Simulation summary

r2SCAN+rVV10 gives a surface O atom (bonded to Si, and to Al of the adsorbate; 0.1 Å below the adsorbate-free surface's top heavy atom) beside reacted Al(NMe2)3 (turned into C6H19AlN3 (with H from the slab, on O)) on Si(100)-(2×1), with one OH and one H on each dimer, and every OH on the same side of the row (coverage 0.85 per nm²) (remark: the surface is metastable, as it has a lower form; other products may be lower) a bonded O–Si distance of 1.61 angstrom and a distance from surface O to the bonded Al atom of the adsorbate of 1.72 angstrom.

r2SCAN+rVV10 gives a surface O atom (bonded to Si, and to C of the adsorbate; 1.7 Å below the adsorbate-free surface's top heavy atom) beside reacted CF2 (inserted into a surface Si-O bond) on F-terminated amorphous SiO2 (4.1 F nm⁻²) (adsorbed at an areal density of 0.69/nm²) (remark: one small patch, and a learned potential made the glass; the surface is metastable, as it has a lower form; other products may be lower) a bonded O–Si distance of 1.62 angstrom and a distance from surface O to the bonded C atom of the adsorbate of 1.35 angstrom.